Holes in FeAs4 [C2/m] was studied in HSE06 + spin-orbit coupling, where its Seebeck coefficient at 900 K and a carrier concentration of 1e+18 cm⁻³ equals 207 μV K⁻¹, its Seebeck coefficient at 900 K and a carrier concentration of 1e+19 cm⁻³ equals 353 μV K⁻¹, its Seebeck coefficient at 900 K and a carrier concentration of 1e+20 cm⁻³ equals 183 μV K⁻¹ and its Seebeck coefficient at 900 K and a carrier concentration of 1e+21 cm⁻³ equals 58 μV K⁻¹.
Within DFT (r2SCAN), RhPS [P2_13] is found to have an electron Fröhlich parameter αe of 0.208, an electron polaron binding energy of 9.9 meV, a conduction-band polaron mass of 1.4 m0, a Fröhlich electron-phonon coupling parameter for holes of 0.106, a binding energy E_pol of a hole polaron of 5.0 meV and a polaron mass for holes of 0.43 m0.